Simulation summary

Calculations on substitutional lead on the scandium site (PbSc) (site 2 of 5) in rhombohedral YSc5InN7 [R3m, rhombohedral] (1 out of 15) with BEEF-vdW yield a net spin moment of the cell of 0.939 μB and a largest spin moment on one atom of 0.212 μB.